At the PBEsol level, Bi substituting for Si in Pt2GeSi in P21/m (1 in 8) shows a density of states within about 0.4 eV of the Fermi energy of 0.284 states/eV per atom.
According to HSE06, a substitutional Ti impurity at the vanadium site (Ti$_{V}$) in orthorhombic VTaO$_5$ in Pnma (1 out of 4) has a computed ε(lowest unoccupied) − ε(highest occupied) of 0.000 eV, a total spin moment per cell of 0.998 μ_B and a maximum local spin moment of 0.189 μ_B.